DFT results

formula & system & theory & remark & dissociation energy to release a free Br atom with the Fermi level at the VBM of Ge (positive if bound) [eV] & binding energy referenced to a single Br atom in vacuum (n-type limit with E_F at the Ge CBM, positive for exothermic binding) [eV] \\
\hline
germanium dangling bond back-bonded to three O atoms with an Br atom added, near the interface of GeO₂ on germanium(001) & z = 3.6 Å into amorphous GeO₂, with z = 0 at interface 2 & HISS & one site in one model; the site was built around H, so may be tight; a lower structure may be missing; not checked against measurements & 2.66 & 2.75 \\